| crystal | case | method | remark | core-level Zn 2p binding-energy shift (relative to its element's mean in the defect-free film) [eV] |
|---|---|---|---|---|
| amorphous InGaZnO₄ (a-InGaZnO₄) | Zn atom (with a share of the trapped electrons; neighbours O at 2.00, 2.02 and 2.05 Å; nearest metal Zn at 2.51 Å; 1.75 Å from the defect) at an O vacancy (charge 0; the missing O was bonded to 1 Ga and 3 Zn; nearest metals Zn at 1.7 Å, Zn at 1.8 Å, Ga at 1.8 Å, Zn at 2.6 Å and In at 3.4 Å) | HSE06 ΔSCF on r2SCAN geometries | not checked against measurements; a learned potential made the glass | 0.16 |